Computed values

We ran HSE06 hybrid DFT on Ga incorporated on the Sn sublattice in rutile SnO2 [P4_2/mnm, No. 136] (charge +1, spin 1, about C2v symmetry, nucleus: O with 2 Sn at 2.19 Å and 1 Ga at 2.21 Å, with the most spin, mean of 2 alike) and found that its ¹⁷O principal hyperfine coupling constant (smallest in magnitude) is 40.1 MHz, its ¹⁷O HFC principal value Aii (second largest in magnitude) is 40.6 MHz, its oxygen-17 hyperfine interaction tensor eigenvalue farthest from zero is -159 MHz and its core-polarization contribution to the ¹⁷O isotropic hyperfine coupling constant is 57.3 MHz.